DFT results

Crystal & Space group & System & Method & Remark & Result \\
\hline
Zr4GaC2 & Cmcm & - & r2SCAN meta-GGA & - & distance between the nearest zirconium and carbon atoms 2.29 Å; distance between the nearest zirconium and gallium atoms 2.72 Å \\
Cu₂ZnO₄ & I4₁/amd, #141 & - & r2SCAN meta-GGA & - & axial strain ε_a (%) at a volume strain of 1% 0.10; percent change in lattice parameter c per 1% change in volume 0.80 \\
stannite Cu2ZnGeS4 & I-42m & Zn 2p3/2 core level & HSE06 hybrid DFT & - & core-level binding energy referenced to the VBM 1018.89 eV \\
Hg₂NpO₄ & P-1, #2 & T/K = 300 & r²SCAN+rVV10 & - & median speed of the phonons responsible for heat conduction along the easiest heat-flow direction 1.9 km s⁻¹; median lifetime of the phonons responsible for heat conduction along the easiest heat-flow direction 3.3 ps \\
Ca₂GeSiN₄ & I-4, #82 & - & r2SCAN meta-GGA & signs depend on the cell's orientation & piezoelectric coefficient e14 0.55 C/m2; piezoelectric coefficient e15 0.09 C/m2; piezoelectric coefficient e31 0.13 C/m2; piezoelectric coefficient e36 3.04 C/m2 \\
YCuO₃ & Pnma, #62 & - & r2SCAN meta-GGA & without LO-TO splitting & highest-frequency Γ mode without LO–TO splitting 638 cm⁻¹ \\
ZnIn2TiO6 & R3 & - & r2SCAN meta-GGA & signs depend on the cell's orientation & SHG tensor component d11 5.24 pm/V; SHG tensor component d33 -2.87 pm/V; SHG tensor component d31 -2.72 pm/V; SHG tensor component d22 -2.10 pm/V \\
Ba₅Nb₂O₁₀ & Cmc2₁, #36 & - & r2SCAN meta-GGA & - & max. electronic part of the linear EO coefficient r 0.47 pm/V \\